Task: estimate the ωB97X-D3(BJ) result for an intermediate of the gas-phase protolysis PtCl2(CO)2 + CH3C(O)OH → Pt(CH3C(O)O)Cl(CO)2 + HCl (singlet, whose only reacting bonds are the old H-O and the new Pt-O).
Answer: hydrogen–chlorine distance for the bond that the reaction forms 1.73 Å and Mayer bond order (MBO) of the H–Cl bond created during the reaction 0.37

Task: estimate the ωB97X-D3(BJ) result for the gas-phase protolysis BHCl2 + H2 → BH2Cl + HCl.
Answer: d(H–Cl) of the new bond in the second product 1.28 Å and MBO of the newly formed H–Cl bond in product 2 0.99

Task: estimate the ωB97X-D3(BJ) result for the transition state of the gas-phase protolysis PtHCl(CO)2 + H2 → PtH2(CO)2 + HCl (singlet path).
Answer: forming H–Cl bond length 1.80 Å and Mayer bond order of the forming H-Cl bond 0.26

Task: estimate the ωB97X-D3(BJ) result for the Mo(OH)Cl4 + H2O → Mo(OH)2Cl3 + HCl protolysis transition state in the gas phase (doublet PES).
Answer: forming H–Cl bond length 1.42 Å and Mayer bond order of the forming H-Cl bond 0.67

Task: estimate the ωB97X-V result for the transition structure for gas-phase silyl-group transfer between NiCl2 and SiHCl3 to form Ni(SiCl3)Cl and HCl (singlet reaction channel).
Answer: forming H–Cl bond length 1.77 Å and Mayer bond order of the forming H-Cl bond 0.29

Task: estimate the ωB97X-D3(BJ) result for the WO(OH)3Cl + H2O → WO(OH)4 + HCl protolysis transition state in the gas phase (singlet reaction channel).
Answer: forming H–Cl bond length 1.41 Å and Mayer bond order of the forming H-Cl bond 0.70

Q: What does ωB97X-D3(BJ) give for the IrCl(CO)3 + HI → IrI(CO)3 + HCl protolysis transition state in the gas phase (singlet reaction channel)?
A: The forming H–Cl bond length is 1.49 Å and the Mayer bond order of the forming H-Cl bond is 0.54.

Task: estimate the ωB97X-D3(BJ) result for the post-reaction complex of the silylation Ti(CH3)Cl3 + SiH2Cl2 → Ti(SiHCl2)(CH3)Cl2 + HCl in the gas phase (S = 0).
Answer: hydrogen–chlorine distance for the bond that the reaction forms 1.31 Å and Mayer bond order (MBO) of the H–Cl bond created during the reaction 0.85